## Co₂MoSi₂V (space group P4̄m2, No. 115)
PBE results
atomic volume: 13.7 Å³/atom